DFT results

* ThMnSe$_{3}$ (Cmcm): optB88-vdW (remark: not the ground state) electronic density of states near the Fermi level (within about 0.4 eV) 0.258 states/eV per atom, spin polarization ratio near the Fermi energy 25.03 %, maximum spin magnetic moment on a single atom 4.094 Bohr magnetons
* AuCr$_{2}$GaO$_{4}$ (C2/m), biaxially strained by -1% in the ordered crystal's own (001) plane: DFT (PBEsol) (remark: not the ground state) electronic density of states near the Fermi level (within about 0.4 eV) 0.268 states/eV per atom, spin polarization ratio near the Fermi energy 27.32 %, maximum spin magnetic moment on a single atom 2.265 Bohr magnetons